Crystal, Space group, Theory, Energy of mixing from LaRh and YRh in the Cmcm structure [meV/atom]
Rh2YLa, Pm, RPA@r2SCAN, 11.56